Simulation summary

Task: estimate the r2SCAN meta-GGA result for Mg2Y (I41/amd).
Answer: a-axis length 4.784 Å and cell parameter along the c axis 27.53 Å

Q: What does WC give for the (110) surface plane of pyrite-type SiN2 (film 9.4 angstroms in thickness)?
A: The EA is 4.8 eV.

Q: What does GGA-PBEsol give for a sheet of SiC?
A: The theoretical largest gap near EF is 2.531 eV and the theoretical energy gap between occupied and unoccupied states is 2.531 eV.

Q: What does SevenNet-0 (machine-learned potential) give for the V_Fe× defect in Ni6Co3Fe2Mn (P2/m) (24-atom cell, chemical potentials of the pure elements)?
A: The E_f is 1.2 eV.

Q: What does GGA-PBEsol give for the H_i× defect in AlCu3 (P63/mmc) (aluminum-rich, 24 atoms/cell)?
A: The E_f is 0.4 eV.

Task: estimate the DFT-LDA result for the (100) surface plane of YAsO (Imm2) (film 7.8 angstroms in thickness).
Answer: theoretical band-gap energy 0.0 eV

Q: What does HSEsol give for elemental phosphorus (P-3m1)?
A: The density of states N(E) averaged over approximately EF ± 0.2 eV is 0.127 states/eV per atom.

Task: estimate the HSEsol result for the (100) surface plane of AlMoHf6 (I4/mmm) (film 9.0 angstroms in thickness).
Answer: density of states N(E) averaged over approximately EF ± 0.2 eV 0.723 states/eV per atom

Q: What does vdW-DF-cx give for the (100) surface of CaMgSb2 (Pmmn) (6.5 Å film)?
A: The work function Φ is 4.0 eV.

Task: estimate the HSE06 hybrid DFT result for Si substituting for Al in PtPdAl (Pnma) (1 in 8).
Answer: substitution energy 0.7 eV

Q: What does r2SCAN+D3(BJ) give for a sheet of HgSe (Pnma) (1 layer) (remark: doubtful: it relaxed to a cell whose proportions differ from the given one's by over 8%)?
A: The directionally averaged hole effective mass (harmonic mean) is 0.316 m_e.

Task: estimate the r2SCAN+rVV10 result for Cd3S2Te (P3m1).
Answer: theoretical minimum direct band gap 0.293 eV

Q: What does HSE06 hybrid DFT give for a (111)-cut slab of platinum (around 9 Å in thickness)?
A: The work function Φ is 5.8 eV.

Task: estimate the HSE06 hybrid DFT result for the (110) surface plane of Ga2GeS (I-42d) (film 11.9 angstroms in thickness).
Answer: theoretical minimum direct band gap 1.629 eV

Q: What does optPBE-vdW give for the Si_Ni× defect in MnP-type nickel monosilicide (silicon-rich, 32 atoms/cell) (remark: doubtful: it includes the strain energy of another functional's geometry)?
A: The E_f is 2.3 eV.

Task: estimate the TASK result for GaNa2BO4 (I-4).
Answer: electron effective mass m* 0.53 m_e

Task: estimate the HSEsol result for IrBaCsH6 (F-43m).
Answer: theoretical largest gap near EF 4.075 eV and theoretical energy gap between occupied and unoccupied states 4.075 eV

Q: What does MVS give for Nb8CN4 (P4/mmm)?
A: The density of states N(E) averaged over approximately EF ± 0.4 eV is 0.548 states/eV per atom.

Task: estimate the r2SCAN meta-GGA result for the (110) surface plane of AuUCsSe3 (Cmcm) (film 8.0 angstroms in thickness).
Answer: net magnetization 0.3 Bohr magnetons per atom

Q: What does r2SCAN meta-GGA give for the (11-20) surface plane of Co2RuMo3Si3 (P3m1) (film 5.9 angstroms in thickness)?
A: The surface energy σ is 2.3 J m-2.

Q: What does MACE-MPA-0 (machine-learned potential) give for Fe4VTi3 (P4/mmm)?
A: The V/N is 13 Å³/atom.

Q: What does r2SCAN+SOC give for CrB-type yttrium monosilicide (Cmcm)?
A: The density of states N(E) averaged over approximately EF ± 0.4 eV is 0.492 states/eV per atom.

Q: What does PET-OMAD-S (machine-learned potential) give for ZnRh2La2 (C2/c)?
A: The V/N is 21 Å³/atom.

Q: What does PET-OMAD-S (machine-learned potential) give for the (100) surface plane of AlScGe (C2/m) (film 8.2 angstroms in thickness)?
A: The surface energy σ is 1.1 J m-2.

Q: What does BEEF-vdW give for the (010) surface of CaBi2O4 (Fdd2) (8.9 Å film)?
A: The EA is 2.7 eV.

Q: What does SevenNet-l3i5 (machine-learned potential) give for Cd8Mg (I4/mmm)?
A: The ΔEf is 0.0 eV per atom.

Q: What does GGA-PBEsol give for the (100) surface plane of TlCs2Sb (Imm2) (film 13.8 angstroms in thickness)?
A: The EA is 1.7 eV.

Task: estimate the SCAN+rVV10 result for the Na_Si defect in silicon(IV) oxide (P6322) (substituted fraction x = 1/12) (remark: doubtful: it includes the strain energy of another functional's geometry).
Answer: substitution energy 11.6 eV

Task: estimate the GGA-PBEsol result for the Ce_Gd defect in BiGd2O2 (I4/mmm) (25% Ce substitution) (remark: doubtful).
Answer: spin polarization P close to the Fermi level 4.29 %

Q: What does GGA-PBEsol give for CdScAlMg (I4/mmm)?
A: The V/N is 20 Å³/atom.

Q: What does r2SCAN+SOC give for the (101) surface of Cs2Ga3 (I4/mmm) (11.6 Å film) (remark: doubtful: it includes the strain energy of another functional's geometry)?
A: The surface energy σ is 0.1 J m-2.

Q: What does HSE06 hybrid DFT give for InRh2La2 (P4/mbm)?
A: The density of states N(E) averaged over approximately EF ± 0.4 eV is 0.492 states/eV per atom.